First-principles data

Ca2MnWN4 (Pmn21), neutral Ca-on-Mn antisite, 32-atom cell, from the pure elements
functional: DFT-r2SCAN
E_form: -1.64 eV

Y4AsSe3 (Cmmm), neutral Se vacancy (site 2 of 2), 32-atom cell, from the pure elements
functional: DFT-HSE06
remark: doubtful: it includes the strain energy of another functional's geometry
E_form: 4.29 eV

InSb5Te9 (P3m1), neutral Te vacancy (site 3 of 9), 45-atom cell, from the pure elements
functional: r2SCAN+rVV10
E_form: 1.75 eV

Ga1 Pd4 Sn1 Zn2 (P4/mmm), V_{Zn}⁰ defect (14-fold site), 32-atom cell, μi = μi(pure element)
functional: r2SCAN+SOC
E_form: 0.57 eV